First-principles data

LiScZr$_{15}$O$_{31}$ (P1), (011) surface plane | r2SCAN | surface energy per unit area: 1.10 J/m^2